Calculations on tetragonal CuGaCl4 in P-42c with r2SCAN yield an energy of formation of -1.11 eV per atom.